First-principles data

Calculations on the Heusler Co₂MnSi (110) surface (Fm3̄m, #225) (3.9 Å thick film) with DFT (PBE) yield a density of states N(E) averaged over approximately EF ± 0.2 eV of 0.884 states/eV per atom, a spin polarization near EF of 9.93 % and a highest spin moment of any atom of 3.218 Bohr magnetons.
With PW91, we obtain for the (110) surface of TaNbC2 (P4/mmm) (6.6 Å film) (remark: doubtful) a density of states N(E) averaged over approximately EF ± 0.2 eV of 0.419 states/eV per atom.
With DFT (LDA), we obtain for the Mn₃S₂Se (010) surface (Immm, #71) (9.8 Å thick film) (remark: doubtful) a density of states N(E) averaged over approximately EF ± 0.2 eV of 0.727 states/eV per atom.
With BLYP, we obtain for the C49-titanium disilicide (001) surface (8.9 Å thick film) a density of states N(E) averaged over approximately EF ± 0.2 eV of 0.368 states/eV per atom.
Calculations on the (10-10) surface of RuIr (P-3m1) (7.0 Å film) with DFT (PBE) yield a density of states N(E) averaged over approximately EF ± 0.2 eV of 1.214 states/eV per atom.
With DFT (r2SCAN), we obtain for the (010) surface of MoGeSi (Fdd2) (6.6 Å film) a density of states N(E) averaged over approximately EF ± 0.2 eV of 0.523 states/eV per atom.
Calculations on the InAu₂Bi (112̄0) surface (P6̄m2, #187) (8.8 Å thick film) with DFT (r2SCAN) (remark: doubtful) yield a density of states N(E) averaged over approximately EF ± 0.2 eV of 0.484 states/eV per atom.
Calculations on TiNiSi (P4/nmm, #129) with DFT (LDA) yield a density of states N(E) averaged over approximately EF ± 0.2 eV of 0.545 states/eV per atom.
With DFT (PBEsol), we obtain for the PdCd₃ (111) surface (Pm3̄m, #221) (7.2 Å thick film) (remark: doubtful) a density of states N(E) averaged over approximately EF ± 0.2 eV of 0.438 states/eV per atom.
With DFT (PBE), we obtain for Si₂CGe (P3m1, #156) a density of states N(E) averaged over approximately EF ± 0.2 eV of 0.252 states/eV per atom and a mean magnitude of the group velocity on the Fermi surface of 5.401 10⁵ m/s.
With DFT (PBEsol), we obtain for the (10-10) surface of Hf2TaC3 (P-3m1) (5.6 Å film) a density of states N(E) averaged over approximately EF ± 0.2 eV of 0.348 states/eV per atom.
With revPBE, we obtain for sudburyite (palladium antimonide) a density of states N(E) averaged over approximately EF ± 0.2 eV of 0.430 states/eV per atom and a mean magnitude of the group velocity on the Fermi surface of 8.156 10⁵ m/s.
With DFT (LDA), we obtain for the dimanganese antimonide (100) surface (P4/nmm, #129) (3.9 Å thick film) (remark: not the ground state) a density of states N(E) averaged over approximately EF ± 0.2 eV of 0.967 states/eV per atom, a spin polarization near EF of -44.38 % and a highest spin moment of any atom of 3.322 Bohr magnetons.
With PBE+D3(BJ), we obtain for a 2D form of NbMoSe₄ (Pmmn, #59) (2L) a density of states N(E) averaged over approximately EF ± 0.2 eV of 0.622 states/eV per atom.
With rev-vdW-DF2, we obtain for the rock salt indium phosphide (110) surface (7.7 Å thick film) a density of states N(E) averaged over approximately EF ± 0.2 eV of 0.345 states/eV per atom.
With optB88-vdW, we obtain for the (110) surface of IrPt3 (P4/mmm) (4.0 Å film) a density of states N(E) averaged over approximately EF ± 0.2 eV of 1.390 states/eV per atom.